Formula & Case & Method & Remark & Mean bond distance between the titanium atom and its first neighbours [Å] & Minimum nearest-neighbour distance of Ti [Å] & Largest distance from Ti to a nearest neighbor [Å] & Ti off-centering distance [Å] & net magnetic moment per dopant [Bohr magnetons] & Mean undoped-host bond length at the substitution site [Å] \\
\hline
R3m InGaZnO$_{4}$ with 25% of the Zn atoms replaced by Ti (3.1×10²¹ cm⁻³) & Ga and Zn in separate layers, periodic neutral dopants, undoped r2SCAN lattice, site symmetry m & r2SCAN & not checked against measurements; another form is close in energy, and other methods may prefer it & 2.018 & 1.900 & 2.240 & 0.14 & 1.04 & 1.987 \\